At the r2SCAN+D3(BJ)-ATM level, SrCu2SiS4 in I-42m shows a static k value of 10.
According to DFT-PBEsol, Ag2ScBO4 in I-4 has a static k value of 11.
According to r2SCAN+D3(BJ), FrNa2AsSe4 in I-42m has a static k value of 7.
At the DFT-PBEsol level, gamma-TaNO (under biaxial strain of +1.2% in the (100) plane) shows a static k value of 40.
At the DFT-PBEsol level, PbSi4C5 in I-4m2 (remark: doubtful) shows a static k value of 13.
According to DFT (r2SCAN), Ba4Y3LuO10 in Cm (under biaxial strain of -3% in the (010) plane, other dimensions fixed) has a static k value of 14.
At the DFT (r2SCAN) level, NaIO3 in R3c shows a static k value of 7.
At the DFT-PBEsol level, Ba2SrSO6 in Fm-3m shows a static k value of 17.
According to DFT (r2SCAN), InPS3Se in P1 (+3% [001] uniaxial strain, lateral dimensions fixed) has a static k value of 9.
According to DFT-PBEsol, BeZn2Se2Te in P3m1 has a static k value of 10.
According to DFT-PBEsol, OsSi4P4 in P1 (uniaxially strained by +3% along [010]) has a static k value of 19.
At the DFT-PBEsol level, AlNbO4 in P2/c shows a static k value of 23. Experiment gives AlNbO4 (C2/m) a static permittivity of 12 (ceramic, microwave frequency).
At the DFT-PBEsol level, BaAu2O2 in I41/amd shows a static k value of 21.
According to DFT-PBEsol, NaLi3Te2 in P-4m2 has a static k value of 9.
According to r2SCAN+D3(BJ)-ATM, Sc2Se3 in P21/m has a static k value of 17.
At the PBEsol+U level, SrNiF6 in R-3 shows a static k value of 7.